Q: What does PBE give for intermetallic Ag7AuZn8 (space group Pm-3m) (remark: doubtful: the cell and its end members may not have kept one structure)?
A: The energy of mixing from AgZn and AuZn in the Pm-3m structure is -4.654 meV/atom.